Calculated properties

trirutile-type lithium hexafluorogermanate, O_F center, 4f site at (0.28, 0.28, 0) by r2SCAN with HSE06 band edges => transition level above valence band (+1/0) 1.68 eV, transition level below conduction band (+1/0) 7.13 eV, transition level above valence band (0/-1) 4.66 eV, transition level below conduction band (0/-1) 4.15 eV
C18H36La2O18S6 (space group P-1), (01-1) surface, ending in H (out of CH2) over H (out of H2S), half a plane of H, HS (out of H2S), O, CH (out of CH2) and CO, from the bulk band edges by DFT-HSE06 => ionization potential 6.0 eV
monoclinic Cu₂HfSe₃ (copper hafnium selenide) (space group No. 12), N_Se center, 4i site, fractional coordinates 0.08, 0, 0.83, growth regime where this defect forms most readily by r2SCAN with HSE06 band edges => formation energy with Fermi level at valence band top (charge 0) 2.16 eV, formation energy with Fermi level at valence band top (charge -1) 2.20 eV
rhombohedral neodymium gallium borate (space group No. 155), V_Ga center by r2SCAN with HSE06 band edges (remark: 4f levels left out) => transition level above valence band (-2/-3) 2.57 eV, transition level below conduction band (-2/-3) 4.07 eV